Calculated properties

When Al_3 on clean C54 TiSi2(001) (lowest form found, unreacted with the surface) is calculated with RPBE (remark: the same calculation in r2SCAN+rVV10 missed its lab check; the thin slab distorts; the surface is metastable, as it has a lower form), the energy per atom relative to the bulk metal is 0.03 eV and the binding energy per atom against free atoms (positive if bound) is 3.13 eV.